Computed values

tetragonal Ta-Co compound TaCo (space group P4/mmm, No. 123), fixed TaPd cell by r2SCAN → density of electronic states g(E) within roughly 0.2 eV on either side of the Fermi level 1.011 states/eV per atom, average electron speed at the Fermi level 4.205 10⁵ m/s, spin polarization near the Fermi level -17.65 %, c11 163.6 GPa, c12 90.26 GPa, c13 213.4 GPa
3R-TaS2 (space group R3m), +1% uniaxial strain along [1-100] by r2SCAN+D3(BJ) → calculated E_gap 0.0 eV